Calculated properties

A B-vacancy complex (B_Si–V_Si) in diamond cubic Si in No. 227 (charge -1, spin 1, about C3v symmetry, nucleus: Si with 4 Si at 2.36 to 2.37 Å, 3.99 Å from the atom with the most spin, mean of 6 alike) was studied in PBEsol on HSE06 geometries (remark: the isotropic part lacks core polarization), where its isotropic ²⁹Si hyperfine coupling a equals -11.3 MHz and its axial ²⁹Si hyperfine coupling b (A∥ = a + 2b) equals -1.79 MHz.